Calculated properties

## ordered Cs0.5Rb1.5CuAs (space group #6), As_Cu^0, 32-atom host supercell
TPSSh results
calculated widest gap near the Fermi level: 1.318 eV
calculated gap between filled and empty levels: 1.318 eV

## RaCuB2O5 (space group #5), Al_Cu, 12.5% Al doping
DD-r2SCANH results
remark: doubtful: the cell's symmetry or starting geometry may have kept it from a lower structure
calculated widest gap near the Fermi level: 3.159 eV